Computed values

Compound & Case & Method & Remark & Result \\
\hline
oxygen vacancy in amorphous In–Ga–Zn–O (In:Ga:Zn = 1:1:2) & 32 sites able to capture electrons sampled, E_F − E_CBM = 0 & r2SCAN & a learned potential made the glass; not checked against measurements & share of sites whose stable charge is 0 19 % \\
oxygen vacancy in amorphous In–Sb–O (In:Sb = 5:1) & 10 sites able to capture electrons sampled, E_F − E_CBM = 0 & DD-PBE0 & a learned potential made the glass; not checked against measurements & share of sites whose stable charge is 0 50 %; share of sites whose stable charge is +2 50 % \\
oxygen vacancy in amorphous Sn–Zn–O (Sn:Zn = 1:2) & 24 sites able to capture electrons sampled, E_F − E_CBM = 0 & HISS & a learned potential made the glass; not checked against measurements & share of sites whose stable charge is 0 62 %; share of sites whose stable charge is +2 38 % \\
an O vacancy in amorphous Ga-Zn oxide (Ga:Zn = 1:1) & 32 sampled sites that can trap electrons, Fermi level at the conduction band minimum & r2SCAN & a learned potential made the glass; not checked against measurements & share of sites whose stable charge is 0 56 %; share of sites whose stable charge is +2 44 % \\